First-principles data

According to r²SCAN+rVV10, a V atom (in C9H22O4V; bonded to 4 O, and to O of the surface) of the adsorbed product of the step O-H* + VO(OiPr)3 → O-V(OH)(OiPr)3* on (101)-oriented α-cristobalite SiO₂ with a single-silanol surface concentration of 4.9 × 10¹⁴ cm⁻² (0.61 nm⁻² coverage) (remark: the product may have lower forms) has a distance from V to its nearest bonded O neighbour of 1.74 Å, a max. V-O bond distance of 1.90 Å, a length of the V-O bond to the substrate of 1.85 Å and a height above the topmost non-hydrogen atom of the adsorbate-free surface of 1.4 Å.